First-principles data

Calculations on silicon-site germanium (GeSi) in Hf3Si in Pm-3n, No. 223 (25% Ge-doped) with WC yield a density of electronic states g(E) within roughly 0.4 eV on either side of the Fermi level of 1.060 states/eV per atom.
With GGA-PBEsol, we obtain for Na4Al2Sc2Te3Se5 in Cm, No. 8 an atomic volume of 24 Å³ per atom.
Calculations on a (10-10) surface slab of MgCd3Zn2S6 (thickness ≈ 12 Å, indexed as {11-20} in the underlying hexagonal cell, Te substituted for the outermost S) with TM yield a calculated min. direct gap of 2.294 eV.
Calculations on the neutral antimony vacancy (VSb) (site 2 of 2) in Ba8Sb5Te in I-4, No. 82 (28-atom cell, chemical potentials of the pure elements) with optB88-vdW (remark: doubtful: it includes the strain energy of another functional's geometry) yield a ΔEf of 1.9 eV.
Calculations on In4GaP4Sb in Imm2 with GGA-PBEsol yield a lattice parameter a of 4.181 Å, a unit-cell parameter b of 4.183 Å, a unit-cell parameter c of 29.62 Å, a density of 4.967 g/cm^3, a mean nearest-neighbour distance of 2.534 Å and a min. internuclear distance of 2.429 Å.
With GGA-PBEsol, we obtain for ZrIrRhIn in I-4m2, No. 119 a density of electronic states g(E) within roughly 0.4 eV on either side of the Fermi level of 0.304 states/eV per atom.
Calculations on ErRuAuSn in I-4m2, No. 119 with HSE12s yield a density of electronic states g(E) within roughly 0.4 eV on either side of the Fermi level of 0.445 states/eV per atom, a near-EF spin polarization of -0.34 % and a maximum local spin moment of 3.045 Bohr magnetons.
Calculations on the (0 0 1) surface of CaZnO2 in Pnma, No. 62 (t_film = 16.0 Å) with HISS yield a calculated Eg of 3.9 eV.